formula	symmetry	system	functional	remark	result
the reaction Al(CH3)2Cl* → Al(CH3)Cl* + CH3* on Al/Cu-terminated η2-CuAl(001) (axes b < c < a)	-	-	harmonic transition-state theory on RPBE//rev-vdW-DF2	-	log10 of the forward rate constant in s⁻¹ (200 °C) 6.7; log10 of the forward rate constant in s⁻¹ (300 °C) 7.8; log10 of the forward rate constant in s⁻¹ (400 °C) 8.5; log10 of the backward rate constant in s⁻¹ (300 °C, per site at unit coverages) 5.3; log10 of the reaction probability per collision from the gas (300 °C) -4.1
hydroxylated wurtzite ZnO(0001), with 5.6 bridging OH per nm²	-	surface O atom (bonded to H and Zn, and to Al of the adsorbate; donating an H bond to O; 0.6 Å above the adsorbate-free surface's top heavy atom) beside reacted AlEt3 (split into C4H10Al (on O) and C2H5 (on Zn)), coverage 0.92 per nm²	HSE06 ΔSCF on r²SCAN+rVV10 geometries	its lab check passed, but had no case like this; the slab has an unscreened polarization field; the slab's own field lowers the top's lines by roughly 0.2 eV against the substrate's; other products may be lower	core-level O 1s binding energy (from the vacuum level of the adsorbate-free surface, calibrated to one measured line) 534.49 eV; core-level O 1s binding-energy shift (relative to the substrate's own line) 1.37 eV
cubic carbon	Fd-3m, no. 227	As_C–N_C pair, charge +1, spin 1/2, about Cs symmetry, nucleus: C with 4 C at 1.48 to 1.55 Å, 1.48 Å from the atom with the most spin, mean of 2 alike	DD-PBE0 on HSE06 geometries	-	isotropic ¹³C hyperfine coupling a -24.9 MHz; axial ¹³C hyperfine coupling b (A∥ = a + 2b) 1.18 MHz; net spin on the atom (in its Voronoi cell) 0.000 electrons
one Ta adatom on free-standing monolayer 1H-MoS2 with two S vacancies, one per face at the closest possible separation, under 4% biaxial tensile strain	-	-	HSE06+rVV10 on r²SCAN+rVV10 geometries	the same calculation in r2SCAN+rVV10 missed its lab check	binding energy (at its deepest site, against the free atom, positive if bound) 7.96 eV; energy relative to the free atom (at the transition state for passing through) -6.39 eV; energy relative to an adatom on the pristine sheet (at its deepest site) -4.45 eV; energy relative to an adatom on the pristine sheet (at the transition state for passing through) -2.88 eV
bulk Ge (Fd-3m) containing Mg_Ge defects at a site fraction of 1.56% (6.8×10²⁰ cm⁻³)	-	periodic array of neutral dopants, at the undoped r2SCAN lattice, no spin-orbit coupling, conduction band edge taken at L	TASK on r²SCAN geometries	not checked against measurements	shift on doping of the lowest level into which the conduction band edge splits 0.053 eV; spectral weight of the lowest level into which the conduction band edge splits 72 %; shift on doping of the second-lowest level into which the conduction band edge splits 0.360 eV; spectral weight of the second-lowest level into which the conduction band edge splits 12 %
rearranged form of amorphous Si3N4 with F and NH	-	one impact of a neutral 25 eV Ne atom, incident along the normal, on a line that passes 1.77 Å from H 0.7 Å above the top and 1.30 Å from N at the top, slab at 0 K, at the moment of the greatest force on the projectile	r²SCAN molecular dynamics	one trajectory, not a mean; a learned potential made the glass	force on the projectile 29.0 eV/Å; distance from the projectile to the nearest Si atom 1.47 Å; depth of the projectile (below the host's highest atom, negative above it) 0.20 Å; kinetic energy of the projectile 6.47 eV
amorphous In-Ga-Zn oxide (In:Ga:Zn = 5:1:3)	-	O atom (bonded to 3 In and 1 Zn; to 2 In and 1 Zn without the defect; 2.75 Å from the defect) at an O vacancy with one H 3.7 Å away (charge +1; as H on metal; the missing O was bonded to 3 In and 1 Zn; the metals nearest to the vacant site are Zn at 1.6 Å, In at 2.1 Å, In at 2.6 Å, Zn at 3.0 Å and In at 3.0 Å)	r2SCAN	not checked against measurements; a learned potential made the glass; without the cell's charged background, about 0.2 eV higher per unit of positive charge; with the core hole its sign may differ	initial-state O 1s binding-energy shift (relative to its element's mean in the defect-free film) 0.51 eV; initial-state O 1s binding-energy shift (relative to the same atom without the defect) 0.58 eV
third transition state in the aqueous cleavage of the Si-Si bond of SiH3-SiH3 (a cluster model of silicon) by OH⁻	-	4 further explicit waters, etchant at 1 mol/L, associative path; at this point: H transfer	B3LYP-D4/C-PCM	-	Si-Si distance (bond to the leaving group) 4.136 Å; magnitude of the imaginary frequency 756 cm-1